{"compound": "Rh3NiGa2", "space_group": "P-3m1, trigonal", "system": "(11-20) face, t_film = 6.3 Å", "method": "r2SCAN+rVV10", "work function Φ [eV]": 4.80}
{"compound": "Zn3Al2Se6", "space_group": "R3, rhombohedral", "system": "substitutional tin impurity at the aluminum site (SnAl) (site 1 of 2), 1 out of 8", "method": "HSE06", "remark": "doubtful", "calculated maximum gap around the Fermi energy [eV]": 0.958}
{"compound": "tetragonal AgTaO3", "system": "(1 0 1) face, t_film = 4.8 Å", "method": "PBEsol", "remark": "doubtful: the cells may differ in a second way, such as a distortion that only some of them made, so their differences needn't come from the stated change", "VBM depth below vacuum [eV]": 6.29}
{"compound": "LaAu3As2", "space_group": "P-1, triclinic", "system": "(0 1 0) face, t_film = 14.1 Å", "method": "PBEsol", "DOS near E_F (about ±0.2 eV) [states/eV per atom]": 0.169}
{"compound": "AgNi2VS4", "space_group": "P-42m, tetragonal", "system": "substitutional cadmium impurity at the vanadium site (Cd_V), 1 out of 4", "method": "r²SCAN", "length of lattice vector a [Å]": 5.373, "length of lattice vector c [Å]": 5.799, "⟨d⟩ from the doped site to its 4 NNs [Å]": 2.493, "change in cell volume per atom [%]": 1.220}
{"compound": "NaAg2TlSe2", "space_group": "P-3m1, trigonal", "method": "HSE06", "remark": "doubtful", "directional harmonic mean hole mass ⟨1/m_h*⟩⁻¹ [m_e]": 0.691}
{"compound": "Sc5In2Al", "space_group": "I4/mmm, tetragonal", "system": "neutral vacancy on the indium sublattice (VIn), supercell of 32 atoms", "method": "vdW-DF2", "DOS near E_F (about ±0.4 eV) [states/eV per atom]": 1.292}
{"compound": "Hf2NbAl", "space_group": "Cmcm, orthorhombic", "method": "HSEsol", "DOS near E_F (about ±0.2 eV) [states/eV per atom]": 0.577}